Computed values

When Zr2I3Br in P21/m is calculated with r2SCAN+rVV10, the volume is 30.6 Å³ per atom.

When SrN₂ (strontium pernitride) in I4/mmm is calculated with hybrid DFT (HSE06), the volume is 15.5 Å³ per atom.

We ran DFT (r2SCAN) on SrAu₂Sn₂ in P4/nmm and found that its volume is 25.2 Å³ per atom.

We ran r2SCAN+rVV10 on Sr₃CTe in Pm3̄m and found that its volume is 30.4 Å³ per atom.

When BiPt₃Se₅ in R3 is calculated with DFT (r2SCAN), the volume is 22.2 Å³ per atom.

We ran DFT (r2SCAN) on SrCa₂N₂ in Pbcn and found that its volume is 18.5 Å³ per atom.

When SbBrCl₄ in P1 is calculated with r2SCAN+D4, the volume is 32.9 Å³ per atom.

We ran r2SCAN+rVV10 on CsGaBr₃ in Fm3̄m and found that its volume is 32.4 Å³ per atom.